Calculated properties

DFT (PBEsol) gives KMg4Bi3 (P4/mmm) (remark: without LO-TO splitting) a maximum zone-center phonon frequency (no LO-TO splitting) of 257 cm-1.

DFT (LDA) gives Cu3Ga (Fm-3m) (remark: without LO-TO splitting) a maximum zone-center phonon frequency (no LO-TO splitting) of 226 cm-1.

PET-MAD-S 1.6 (machine-learned potential) gives trigonal Cd2Hg2STe3 (No. 156) (remark: without LO-TO splitting) a maximum zone-center phonon frequency (no LO-TO splitting) of 251 cm-1.

Hartree-Fock predicts that rhombohedral NaSbSe2 (No. 166) (-1.5% (11-20) biaxial strain) (remark: without LO-TO splitting) has a maximum zone-center phonon frequency (no LO-TO splitting) of 207 cm-1.

r²SCAN+D3(BJ) predicts that rhombohedral RbHS (No. 160) (at a pressure of 3 GPa) (remark: without LO-TO splitting) has a maximum zone-center phonon frequency (no LO-TO splitting) of 2714 cm-1.

EAM (force field) gives ZrNi6Al (P4/mmm) (-3% biaxial strain in the (110) plane) (remark: without LO-TO splitting) a maximum zone-center phonon frequency (no LO-TO splitting) of 362 cm-1.

MACE-MPA-0 (machine-learned potential) gives Ca2PdAl3 (R-3m) (remark: without LO-TO splitting) a maximum zone-center phonon frequency (no LO-TO splitting) of 283 cm-1.

DFT (r2SCAN) predicts that tetragonal LiAg2SbS4 (No. 82) ([110] axis strained uniaxially by +0.5%) (remark: without LO-TO splitting) has a maximum zone-center phonon frequency (no LO-TO splitting) of 364 cm-1.